otherwise clean GaN(10-10), reaction CH3* + H* → CH4(g) (recombinative desorption) at two top atoms that face each other across a trough (Ga-CH3 and N-H), 1.32 nm² cell / HSE06-D3(BJ)//r²SCAN+rVV10 (remark: r2SCAN+rVV10 missed its lab check on barriers) / forward activation energy: 1.58 eV / reverse barrier from the adsorbed products: 0.70 eV
dititanium nitride (Ti2N) [P42/mnm, tetragonal], P bound to the Ti vacancy / r²SCAN+rVV10 on rescaled r²SCAN geometries (remark: not checked against measurements; the lowest interstitial has a host atom off its site, which may take a high barrier to reach; in the undisturbed crystal it would dissolve less, bind to vacancies more strongly and perhaps move faster) / log₁₀(N_vac/N_host) for a trapped P fraction of 0.5 at T = 100 °C: -20.0 / log₁₀(N_vac/N_host) for a trapped P fraction of 0.5 at T = 400 °C: -11.3 / log₁₀(N_vac/N_host) for a trapped P fraction of 0.5 at T = 800 °C: -7.3
Mo-doped cubic SrTiO3 (Pm-3m) with 3.7% of the Ti sites substituted (6.2×10²⁰ cm⁻³), periodic array of neutral dopants, at the undoped r2SCAN lattice, site symmetry 4/mmm, no spin-orbit coupling / TASK on r²SCAN geometries (remark: not checked against measurements; another form is close in energy, and other methods may prefer it) / computed bandgap from the top of the filled bands to the bottom of the empty bands in the doped cell, on the sampled k-mesh: 0.040 eV
CH3NC(CH2)NCH3* → CH3NC(CH2)NCH2* + H* on Al/Cu-terminated θ-CuAl2(101) / rev-vdW-DF2 / d(C–H) at the transition state for the bond being cleaved: 1.78 Å / ν_imag of the transition state (magnitude, slab frozen): 575 cm⁻¹ / total net Bader charge of the adsorbed species in the TS geometry: -1.50 e / ZPE correction to the forward barrier: -0.19 eV